Calculated properties

Formula & Symmetry & Functional & Remark & Enthalpy of mixing ΔH$_{mix}$ from the Fdd2 end members NaH$_{3}$Si$_{2}$O$_{6}$ and LiH$_{3}$Si$_{2}$O$_{6}$ [meV per atom] \\
\hline
NaLiH$_{6}$Si$_{4}$O$_{12}$ & Cc & r2SCAN+D3(BJ) & doubtful: it includes the strain energy of another functional's geometry & 0.384 \\